First-principles data

* CF adsorbed on bare monoclinic HfO2(-111), coverage 0.76 per nm², intact: r²SCAN+rVV10 (remark: not checked against measurements; at best metastable, as a reacted form is lower in r2SCAN+rVV10; a bond of the surface opens) energy of adsorption, negative when adsorption is favorable -2.65 eV
* hydroxylated (101) surface of α-cristobalite SiO2, 4.9 OH nm⁻², all single silanols, reaction O-H* + V(NEtMe)4 → O-V(NEtMe)3* + HNEtMe (first ligand exchange), 1.63 nm² surface cell: r²SCAN+rVV10 (remark: the saddle covers only a later part of the step) TS distance between the H and N atoms that become bonded 1.04 Å, TS distance between the V and O atoms that become bonded 2.78 Å, TS bond length of the O–H bond that is cleaved 1.75 Å, TS bond length of the V–N bond that is cleaved 2.10 Å, lower bound on the imaginary frequency of the transition state 47 cm⁻¹